First-principles data

compound; space group; method; result
Ruddlesden-Popper Sr3Fe2O6; -; HSE06 hybrid DFT; "largest local moment 3.77 Bohr magnetons; magnetic polarization J 0.00 T; ferromagnetic stabilization energy relative to the lowest competing magnetic order -185 meV per magnetic atom"
MgMnNi4(211) surface; F-43m; r2SCAN meta-GGA; surface energy per unit area 1.99 J/m²